short-circuited ZrN(111)/wz-Al$_{0.75}$Y$_{0.25}$N(0001)/ZrN(111) heterostructure with each electrode terminated by its Zr plane, monodomain film with 8 cation planes and abrupt contacts, minority cation ordered in zigzag chains, mismatch taken up by straining the rocksalt ZrN, contact at the head end of P
functional: r²SCAN+rVV10
remark: not checked against measurements
areal density of contacts from the film's N to the electrode's Zr: 2.7 per nm²
shortest length of contacts from the film's N to the electrode's Zr: 2.48 Å
mean length of contacts from the film's N to the electrode's Zr: 2.48 Å
areal density of contacts from the film's Al to the electrode's Zr: 24.2 per nm²
shortest length of contacts from the film's Al to the electrode's Zr: 2.98 Å
mean length of contacts from the film's Al to the electrode's Zr: 3.11 Å